HISS run on ScSe in P63/mmc, neutral Se-site vacancy (site 1 of 2), 32-atom cell finished: DOS within ~0.4 eV of E_F = 0.382 states/eV per atom
HSE06 run on YAu5 in F-43m, neutral Au-site vacancy (6-fold site), 24-atom cell finished: DOS within ~0.4 eV of E_F = 0.387 states/eV per atom
OFR2 run on Ag5Al3 in R3m, Ga substitutional on Al (site 1 of 3), 1 in 12 finished: DOS within ~0.4 eV of E_F = 0.279 states/eV per atom
HSE06 run on Zr5Ni4Al in P4/m, Sc substituting for Zr (4-fold site), 1 in 15 finished: DOS within ~0.4 eV of E_F = 0.483 states/eV per atom